Computed values

We ran ωB97X-D3(BJ) on the gas-phase oxidative addition Rh(C₂H₄)(acac) + CH₄ → RhH(C₂H₄)(acac)(CH₃), acac = pentane-2,4-dionate (acac: acetylacetonate) and found that its Hirshfeld charge on the Rh in the product is 0.39 e.